First-principles data

Compound & Space group & Theory & Theoretical VBM–CBM gap [eV] \\
\hline
GaCu$_2$La$_2$ & Immm & r²SCAN & 0.00 \\
Hf$_2$N$_2$Se & P$\bar{3}$m1 & HSE & 1.45 \\
SnRhS & P2$_1$/c & r²SCAN & 0.26 \\
Gd4Mo4O11 & Pbam & r²SCAN & 0.30 \\